## PtGeSe (space group Pca2$_1$), valence-band holes
HSE06 with spin–orbit coupling results
S (600 K, doping 1e+18 cm⁻³): 629 uV/K
S (600 K, doping 1e+19 cm⁻³): 433 uV/K
S (600 K, doping 1e+20 cm⁻³): 251 uV/K
S (600 K, doping 1e+21 cm⁻³): 101 uV/K

## BaAlGeF (space group P4/nmm), CB electrons
r2SCAN with spin–orbit coupling results
remark: The undoped crystal's own electrons and holes change the coefficient by 10 μV/K or more up to 10²⁰ per cm³ at 300 K, up to 10²⁰ at 600 K and up to 10²⁰ at 900 K, and the second set's often at heavier doping and lower temperature too. Those values, of which some even have their sign reversed, hang on the overlap, and on giving electrons and holes the same relaxation time. r2SCAN can close a real gap. HSE06 gives these bands no gap
S (600 K, doping 1e+18 cm⁻³): 33 uV/K
S (600 K, doping 1e+19 cm⁻³): 32 uV/K
S (600 K, doping 1e+20 cm⁻³): 25 uV/K
S (600 K, doping 1e+21 cm⁻³): -36 uV/K

## LiMg$_2$RuH$_7$ (space group P6$_3$/mmc), CB electrons
r2SCAN with spin–orbit coupling results
S (600 K, doping 1e+18 cm⁻³): -654 uV/K
S (600 K, doping 1e+19 cm⁻³): -456 uV/K
S (600 K, doping 1e+20 cm⁻³): -262 uV/K
S (600 K, doping 1e+21 cm⁻³): -98 uV/K

## TaPtAl (space group F$\bar{4}$3m), CB electrons
HSE06 with spin–orbit coupling results
S (600 K, doping 1e+18 cm⁻³): -520 uV/K
S (600 K, doping 1e+19 cm⁻³): -324 uV/K
S (600 K, doping 1e+20 cm⁻³): -147 uV/K
S (600 K, doping 1e+21 cm⁻³): -49 uV/K